DFT results

Crystal & Symmetry & Method & Remark & Excess enthalpy over a mechanical mixture of Cm HfZrSeTe$_3$ and Cm TiZrSeTe$_3$ [meV/atom] \\
\hline
HfTiZr2Se2Te6 & P1 & optB88-vdW & doubtful: it includes the strain energy of another functional's geometry & 2.580 \\